DFT results

Formula; Case; Method; Remark; Result
NH2-functionalized (101) face of α-cristobalite SiO2 (4.9 groups/nm²); "band of the Si-N stretch of NH2 bonded to Si (mixed with the motion of the slab's own bonds; rock of NH2 bonded to Si; 2 modes per cell) at the reacting site before the step N-H* + HfCl4 → N-HfCl3* + HCl, in-plane cell area of 1.6 nm²"; PBEsol; "such values missed their lab check in r2SCAN+rVV10; one of several forms of this termination"; harmonic wavenumber (intensity-weighted mean) 873 cm-1
Si(100)-(2×1), with one NH2 and one H on each dimer, and every NH2 on the same side of the row; "band of the symmetric N-H stretch of NH2 bonded to Si (the higher in wavenumber of 2 such; one mode per cell) at the reacting site after the step N-H* + MoO2Cl2 → N-MoO2Cl* + HCl, 1.2 nm² cell"; r2SCAN+rVV10; the product may have lower forms; "harmonic wavenumber 3496 cm-1; anharmonic wavenumber (Morse estimate) 3337 cm-1; harmonic wavenumber with D in place of H 2526 cm-1"